Calculated properties

compound & space group & case & method & mean atomic volume [Å³/atom] \\
\hline
VMo & P4/nmm & 2 + 2 superlattice & hybrid DFT (HSE06) & 14.1 \\